Computed values

formula; space group; system; method; remark; distance between the Ti-Al neighbours that the load stretches most (at 0% tensile strain) [Å]; distance between the Ti-Al neighbours that the load stretches most (at 1.2% tensile strain) [Å]; distance between the Ti-Al neighbours that the load stretches most (at 3% tensile strain) [Å]
TiAl; P4/mmm; L10 structure, in uniaxial strain normal to (001), lateral lattice held; r2SCAN; run without spin, though a magnetic state lies lower at the highest stress; 2.842; 2.859; 2.886